{"formula": "NbLaOx glass (Nb:La = 60:40)", "xc": "r2SCAN with HSE06's shift", "remark": "a learned potential made the glass", "calculated Tauc gap energy E_T [eV]": 4.53, "index of refraction at 633 nm": 2.117}
{"formula": "tantalum hafnium titanium oxide glass (Hf/(Ta+Hf+Ti) = 0.13, Ti/(Ta+Hf+Ti) = 0.09)", "xc": "r2SCAN with HSE06's shift", "remark": "a learned potential made the glass", "calculated Tauc gap energy E_T [eV]": 4.62, "index of refraction at 633 nm": 2.098}
{"formula": "glassy Co–Mo–Sc (74 at.% Co, 13 at.% Mo and 13 at.% Sc)", "xc": "r²SCAN", "remark": "a learned potential made the glass", "density [g cm⁻³]": 7.989, "average atomic coordination": 12.6, "average bond length [Å]": 2.640, "formation energy [eV per atom]": 0.0760}
{"formula": "amorphous Ge37As17Se46", "xc": "r²SCAN", "remark": "a learned potential made the glass", "DC dielectric constant": 14.2}
{"formula": "As–S glass (21 at.% As and 79 at.% S)", "xc": "r2SCAN with HSE06's shift", "remark": "a learned potential made the glass; this method failed a lab check: Tauc gap, between like materials", "calculated Tauc gap energy E_T [eV]": 2.30}
{"formula": "Ge–As–Se glass (47 at.% Ge, 16 at.% As and 37 at.% Se)", "xc": "r2SCAN with HSE06's shift", "remark": "a learned potential made the glass; this method failed a lab check: Tauc gap, between like materials", "calculated Tauc gap energy E_T [eV]": 0.697}
{"formula": "amorphous Sn38Zn36In26 oxide", "xc": "r²SCAN", "remark": "a learned potential made the glass", "DC dielectric constant": 15.6}
{"formula": "Sb–Te–Se glass (30 at.% Sb, 47 at.% Te and 23 at.% Se)", "xc": "r2SCAN with HSE06's shift", "remark": "a learned potential made the glass; this method failed a lab check: Tauc gap, between like materials", "calculated Tauc gap energy E_T [eV]": 0.711}
{"formula": "glassy Ni–P (77 at.% Ni and 23 at.% P)", "xc": "r²SCAN", "remark": "a learned potential made the glass", "density [g cm⁻³]": 8.030, "average atomic coordination": 11.7, "average bond length [Å]": 2.455, "formation energy [eV per atom]": -0.316}
{"formula": "Sn-Ga-In-O glass (cation ratio Sn:Ga:In = 49:29:22)", "xc": "r2SCAN+rVV10", "remark": "a learned potential made the glass", "density [g cm⁻³]": 6.295, "E [GPa]": 124, "cation coordination number (mean)": 5.46, "average bond length [Å]": 2.047, "formation energy [eV per atom]": -1.82}
{"formula": "AsS glass (atomic ratio As:S = 40:60)", "xc": "HSE06", "remark": "a learned potential made the glass", "calculated E_gap (excl. tail states) [eV]": 2.65}
{"formula": "Ge–Sb–Te glass (48 at.% Ge, 20 at.% Sb and 32 at.% Te)", "xc": "r2SCAN with HSE06's shift", "remark": "a learned potential made the glass; this method failed a lab check: Tauc gap, between like materials", "calculated Tauc gap energy E_T [eV]": 0.322}
{"formula": "amorphous Sn40Zn39Si21 oxide", "xc": "r2SCAN with HSE06's shift", "remark": "a learned potential made the glass", "index of refraction at 633 nm": 1.910}
{"formula": "TiNbSiOx glass (Ti:Nb:Si = 68:26:6)", "xc": "r2SCAN+rVV10", "remark": "a learned potential made the glass", "density [g cm⁻³]": 3.937, "E [GPa]": 96.1, "cation coordination number (mean)": 5.44, "average bond length [Å]": 1.922, "formation energy [eV per atom]": -3.13}
{"formula": "Al-Ba-O-N glass (cation ratio Al:Ba = 87:13, N/(N+O) = 0.38)", "xc": "r2SCAN with HSE06's shift", "remark": "a learned potential made the glass", "calculated Tauc gap energy E_T [eV]": 4.15, "index of refraction at 633 nm": 1.866}
{"formula": "In–Ge–Te glass (18 at.% In, 50 at.% Ge and 32 at.% Te)", "xc": "r2SCAN+rVV10", "remark": "a learned potential made the glass", "density [g cm⁻³]": 5.676, "E [GPa]": 45.2, "average atomic coordination": 3.56, "average bond length [Å]": 2.691, "formation energy [eV per atom]": -0.0181}
{"formula": "In–As–Te–Se glass (17 at.% In, 31 at.% As, 29 at.% Te and 23 at.% Se)", "xc": "r²SCAN", "remark": "a learned potential made the glass", "DC dielectric constant": 19.2}
{"formula": "amorphous Si36P25Zn23Al16 oxide", "xc": "r2SCAN+rVV10", "remark": "a learned potential made the glass", "density [g cm⁻³]": 2.818, "E [GPa]": 59.2, "cation coordination number (mean)": 4.05, "average bond length [Å]": 1.706, "formation energy [eV per atom]": -2.61}
{"formula": "InSnGaAlOx glass (In:Sn:Ga:Al = 47:30:15:8)", "xc": "r2SCAN+rVV10", "remark": "a learned potential made the glass", "density [g cm⁻³]": 6.335, "E [GPa]": 118, "cation coordination number (mean)": 5.48, "average bond length [Å]": 2.074, "formation energy [eV per atom]": -1.91}
{"formula": "SiBPOx glass (Si:B:P = 54:35:11)", "xc": "r2SCAN+rVV10", "remark": "a learned potential made the glass", "density [g cm⁻³]": 2.129, "E [GPa]": 45.2, "cation coordination number (mean)": 3.67, "average bond length [Å]": 1.537, "formation energy [eV per atom]": -2.74}
{"formula": "TiPbTeOx glass (Ti:Pb:Te = 44:15:41)", "xc": "r2SCAN with HSE06's shift", "remark": "a learned potential made the glass", "calculated Tauc gap energy E_T [eV]": 3.57, "index of refraction at 633 nm": 2.278}
{"formula": "amorphous Ge32Se52Te16", "xc": "r2SCAN with HSE06's shift", "remark": "a learned potential made the glass; this method failed a lab check: Tauc gap, between like materials", "calculated Tauc gap energy E_T [eV]": 1.31}
{"formula": "zirconia glass", "xc": "r2SCAN+rVV10", "remark": "a learned potential made the glass", "density [g cm⁻³]": 5.580, "E [GPa]": 142, "cation coordination number (mean)": 6.58, "average bond length [Å]": 2.134, "formation energy [eV per atom]": -3.67}
{"formula": "YSiOx glass (Y:Si = 51:49)", "xc": "r2SCAN with HSE06's shift", "remark": "a learned potential made the glass", "calculated Tauc gap energy E_T [eV]": 6.17, "index of refraction at 633 nm": 1.770}
{"formula": "BGeCaSiOx glass (B:Ge:Ca:Si = 44:24:21:11)", "xc": "r2SCAN+rVV10", "remark": "a learned potential made the glass", "density [g cm⁻³]": 2.933, "E [GPa]": 53.3, "cation coordination number (mean)": 4.09, "average bond length [Å]": 1.817, "formation energy [eV per atom]": -2.53}
{"formula": "In-Sn-O glass (cation ratio In:Sn = 50:50)", "xc": "r²SCAN", "remark": "a learned potential made the glass", "DC dielectric constant": 16.0}
{"formula": "tantalum zinc oxide glass (Zn/(Ta+Zn) = 0.07)", "xc": "r²SCAN", "remark": "a learned potential made the glass", "DC dielectric constant": 20.2}
{"formula": "zirconium titanium oxide glass (Zr0.79Ti0.21O2)", "xc": "r2SCAN+rVV10", "remark": "a learned potential made the glass", "density [g cm⁻³]": 5.267, "E [GPa]": 140, "cation coordination number (mean)": 6.47, "average bond length [Å]": 2.104, "formation energy [eV per atom]": -3.59}
{"formula": "Sn–Ge–Se glass (14 at.% Sn, 50 at.% Ge and 36 at.% Se)", "xc": "r2SCAN with HSE06's shift", "remark": "a learned potential made the glass; this method failed a lab check: Tauc gap, between like materials", "calculated Tauc gap energy E_T [eV]": 0.535}
{"formula": "amorphous Hf83Sr9Si8 oxide", "xc": "r²SCAN", "remark": "a learned potential made the glass", "DC dielectric constant": 17.5}
{"formula": "Hf-Si-O-N glass (cation ratio Hf:Si = 62:38, N/(N+O) = 0.2)", "xc": "r²SCAN", "remark": "a learned potential made the glass", "DC dielectric constant": 14.5}
{"formula": "amorphous In41Sn37Al22 oxide", "xc": "r2SCAN+rVV10", "remark": "a learned potential made the glass", "density [g cm⁻³]": 6.044, "E [GPa]": 123, "cation coordination number (mean)": 5.50, "average bond length [Å]": 2.057, "formation energy [eV per atom]": -2.05}